[WC] BaCa2Zn3O3S3 (R3): directionally averaged hole effective mass (harmonic mean) = 0.459 mₑ